First-principles data

Task: estimate the rev-vdW-DF2 result for atomic Br adsorbed on Si-terminated tetragonal WSi2(112) precovered with 14.5 Si per nm² (1.24 nm² cell) (remark: the search may have missed a lower arrangement of the layer).
Answer: net Bader charge of the adsorbate -0.64 e, adsorption-induced work function change 0.03 eV and maximum harmonic vibrational wavenumber of the adsorbate 184 cm^-1

Q: What does r²SCAN+rVV10 give for SiH3(NMe2) adsorbed on Si(111), with one F on each top Si atom (coverage 0.87 × 10¹⁴ cm⁻², molecular state) (remark: an idealized termination)?
A: The net Bader charge of the adsorbate is 0.10 e and the change in vacuum level on adsorption is -0.54 eV.

Q: What does r²SCAN+rVV10 give for ZrCp(NMe2)3 adsorbed on fluorinated bixbyite Y2O3(111), with 3.1 bridging F per nm² (coverage 0.52 per nm², intact)?
A: The net Bader charge of the adsorbate is -0.09 e and the change in vacuum level on adsorption is -0.14 eV.

Task: estimate the rev-vdW-DF2 result for CH2 on Ru(0001) in the presence of preadsorbed Cp (1.9 × 10¹⁴ cm⁻²) (periodic surface cell of 1.59 square nanometres).
Answer: net Bader charge of the adsorbate -0.50 e, adsorption-induced work function change -0.07 eV and maximum harmonic vibrational wavenumber of the adsorbate 2936 cm^-1

Q: What does rev-vdW-DF2 give for Ni(tmeda)Cl2 adsorbed on Ni/Si-terminated NiSi(111) precovered with 5.2 Cl per nm² (1.54 nm² cell, tmeda: tetramethylethylenediamine) (remark: the layer rearranges into a higher form than its reference, and a lower one may exist; the search may have missed a lower arrangement of the layer)?
A: The net Bader charge of the adsorbate is -0.28 e, the adsorption-induced work function change is -1.83 eV and the maximum harmonic vibrational wavenumber of the adsorbate is 3073 cm^-1.

Task: estimate the rev-vdW-DF2 result for AlH(acac) adsorbed on Al-terminated Ni2Al3(10-11) (acac: acetylacetonate).
Answer: net Bader charge of the adsorbate -1.59 e, work-function difference between the surface with and without the adsorbate, one adsorbate per 1.21 nm² -0.04 eV and maximum harmonic vibrational wavenumber of the adsorbate 3060 cm^-1

Q: What does rev-vdW-DF2 give for CH2CCHNCH on Al/Cu-terminated θ-CuAl2(101)?
A: The net Bader charge of the adsorbate is -2.00 e, the work-function difference between the surface with and without the adsorbate, one adsorbate per 1.41 nm² is -0.44 eV and the maximum harmonic vibrational wavenumber of the adsorbate is 3081 cm^-1.

Task: estimate the rev-vdW-DF2 result for SiH4 adsorbed on a silicon-terminated Mo3Si(110) slab precovered with 6.7 iodine atoms per nm² (periodic surface cell of 1.35 square nanometres) (remark: an adsorbed state may be short-lived).
Answer: net Bader charge of the adsorbate -0.01 e, adsorption-induced work function change 0.00 eV and maximum harmonic vibrational wavenumber of the adsorbate 2181 cm^-1

Task: estimate the rev-vdW-DF2 result for RhF6 adsorbed on Rh(111) precovered with 9.9 O per nm² (1.01 nm² cell) (remark: the layer rearranges into a higher form than its reference, and a lower one may exist; the search may have missed a lower arrangement of the layer).
Answer: net Bader charge of the adsorbate -1.11 e, adsorption-induced work function change 1.47 eV and maximum harmonic vibrational wavenumber of the adsorbate 644 cm^-1

Q: What does r²SCAN+rVV10 give for ZrCl4 on the unhydrogenated diamond(100) (2×1) surface with symmetric C–C dimers (coverage 0.99 × 10¹⁴ cm⁻², molecular state) (remark: partly dissociated, with a bond stretched by over 18%)?
A: The net Bader charge of the adsorbate is 0.37 e and the change in vacuum level on adsorption is -0.02 eV.

Task: estimate the rev-vdW-DF2 result for H adatom on the Ni-terminated (100) facet of δ-Ni2Si, with lattice parameters b < a < c and 3.8 SiCl per nm² preadsorbed (periodic surface cell of 1.05 square nanometres).
Answer: net Bader charge of the adsorbate -0.19 e, adsorption-induced work function change -0.01 eV and maximum harmonic vibrational wavenumber of the adsorbate 1333 cm^-1

Task: estimate the rev-vdW-DF2 result for N2O on Ir(111) with 2.9 preadsorbed PF3 per nm² (periodic surface cell of 1.03 square nanometres).
Answer: net Bader charge of the adsorbate -0.67 e, adsorption-induced work function change 0.22 eV and maximum harmonic vibrational wavenumber of the adsorbate 1540 cm^-1